Calculated properties

U2Ta in I4/mmm by MACE-MPA-0 (machine-learned potential) (remark: without LO-TO splitting) → ω_max(Γ) 135 1/cm
Fe2Au6Ni in C2/m by MACE-MPA-0 (machine-learned potential) (remark: without LO-TO splitting) → ω_max(Γ) 176 1/cm
W5Se2 in I4/mmm by r²SCAN+D3(BJ) (remark: without LO-TO splitting) → ω_max(Γ) 220 1/cm
Ta2MoIr8Ni in P3m1 by PET-OMat-S (machine-learned potential) (remark: without LO-TO splitting) → ω_max(Γ) 362 1/cm